Simulation summary

Within r²SCAN+rVV10, the reaction Ta(NMe2)5 → Ta(NMe2)4* + NMe2* (Ta(NMe2)5 = pentakis(dimethylamido)tantalum) on clean (110) surface of tungsten (1.13 nm² surface unit cell) is found to have a Ta-N distance at the transition state (a bond that the reaction breaks) of 2.60 Å, a lower bound on the transition state's imaginary frequency of 49 cm-1 and a zero-point correction to the transition-state energy (relative to the separated reactants) of -0.01 eV.